DFT results

Cd6TeS3Se2 (Cm) / PBE+D3 (remark: doubtful: it includes the strain energy of another functional's geometry) / heat of formation -0.61 eV per atom
Pb₃ZrTi₂O₉ (Pm, monoclinic) / PBEsol / heat of formation -2.45 eV per atom
ordered KCl₀.₅Br₀.₅ (R-3m, rhombohedral) / PBE (remark: doubtful: it includes the strain energy of another functional's geometry) / heat of formation -1.87 eV per atom
ordered GeSe₀.₅S₁.₅ (Cm, monoclinic) / PBE+D3(BJ) / heat of formation -0.33 eV per atom
Mg4SnSi3N8 (R3m) / r2SCAN / heat of formation -0.81 eV per atom
BaAl₄ (I4/mmm, tetragonal) / PBEsol+D3(BJ) (remark: doubtful: it includes the strain energy of another functional's geometry) / heat of formation -0.23 eV per atom; vs lab value: formation enthalpy = -28 kcal/mol (298 K)
Na2Li4InSb (R-3m) / MACE-MPA-0 (machine-learned potential) / heat of formation -0.35 eV per atom
NbAs (I4₁md, tetragonal) / PBE (remark: doubtful: it includes the strain energy of another functional's geometry) / heat of formation -0.67 eV per atom